trigonal Rb2MgFeH6 (P-3m1) by r2SCAN → incompressibility 23 GPa
layered lithium niobite, manganese substitutional on lithium (Mn_Li), 1 in every 8 substituted by PBEsol → computed largest spacing between adjacent energy levels near the Fermi level 1.431 eV, computed energy gap between occupied and unoccupied states 0.000 eV
hexagonal Ru4Rh3(0001) slab (P6_3/m), 4.3 Å thick film by LDA (remark: doubtful: it includes the strain energy of another functional's geometry) → surface energy σ 3.0 J/m2
Pd4Al (P213), (001) surface, 13.2 Å film by HISS → electron work function 4.6 eV
monoclinic Sc3AlSe4Te2 (C2) by r2SCAN (remark: doubtful) → average electron effective mass 0.58 m₀
rhombohedral ScAl2CNO (R-3m) by r2SCAN → cell length a 3.226 Å, unit-cell edge length c 44.40 Å
tetragonal Rb2PdBr4Cl2(101) slab (I4/mmm), 17.6 Å thick film by sX-LDA → E_vac − E_CBM 5.7 eV
orthorhombic Zn2SnSiN4(010) slab (Pmn2_1), 11.2 Å thick film by TASK → E_vac − E_CBM 2.9 eV
GaS2 (P-1), sheet, 3 layers by vdW-DF-cx → computed lowest direct bandgap 1.007 eV
tetragonal Hf2IrCo2 (P4/mbm) by PET-OMat-S (machine-learned potential) → mean atomic volume 15 Å3/atom
Co3AlCu3 (Cm) by PBEsol → cell length a 4.416 Å, b lattice parameter 2.540 Å, unit-cell edge length c 14.39 Å, density 8.155 g/cm3, mean nearest-neighbour distance 2.488 Å, mean Al–neighbor distance (12 nearest neighbors) 2.566 Å
TaNbWVS8 (Pmm2) by r2SCAN+D3(BJ) (remark: doubtful) → DOS spin polarization near E_F -22.14 %
full-Heusler TiNi2Sn, antimony substitutional on tin (Sb_Sn), 1 in every 8 substituted by r2SCAN+SOC → DOS near E_F (about ±0.4 eV) 0.582 states/eV per atom
CaLaPdAu, (110) surface slab, with a thickness of about 10 Å by HSE06 → electron work function 2.7 eV
monoclinic Tl2CSe3 (C2/c) by r2SCAN → density 6.471 g/cm3, mean nearest-neighbour distance 2.309 Å, cell length a 11.32 Å, b lattice parameter 6.927 Å, unit-cell edge length c 9.679 Å, lattice angle β of the conventional cell 117.2 deg
tetragonal Sc2TiZn3(110) slab (P4/mmm), 4.6 Å thick film by r2SCAN → electron work function 4.0 eV
monoclinic CsLiCd3O4 (Cm), neutral cadmium vacancy (V_Cd) (site 1 of 3), calculated in a cell of 27 atoms by PBEsol → net spin magnetization integrated over the cell 2 μB, maximum site-projected spin moment 0.395 μB
rhombohedral BaFe2B2O7 (R32), nitrogen substitutional on oxygen (N_O) (2-fold site), 1 in every 28 substituted by PBEsol (remark: not the ground state) → net spin magnetization integrated over the cell 35 μB, maximum site-projected spin moment 3.672 μB
BaPt2GeBi (P21/m), (010) surface, 9.3 Å film by HSE06 → electron work function 3.5 eV
monoclinic Ba2ZnO3 (C2/c) by r2SCAN → heat of formation -2.5 eV/atom
NiAs-type MgSe (P63/mmc), (10-10) surface, 10.0 Å film by MS2 (remark: doubtful: it includes the strain energy of another functional's geometry) → surface energy σ 0.7 J/m2
AgGaSTe (I212121), Se substituting for Te, 1 in 8 by PBEsol → energy of substitution -0.5 eV
monoclinic Nb2CrW2 (C2/m) by MACE-MPA-0 (machine-learned potential) → maximum phonon frequency at Γ (simulation cell) 245.6 cm⁻¹, mixing energy relative to Cr3W2 and Nb3W2 in the C2/m structure 8.034 meV atom⁻¹
rhombohedral KBiTe2 (R-3m) by HSE12 → computed band gap E_g 1.8 eV